DFT results

Sr2InSbO6 (P4/mmm), on the lattice of Ba2InSbO6 | DFT (PBEsol) | nearest-neighbor distance averaged over all atoms 2.179 Å | average of the 12 shortest interatomic distances from the Sr site 2.947 Å
HfTa2C2Si (P-3m1), at 5 GPa | DFT (PBE) | theoretical bandgap 0.00 eV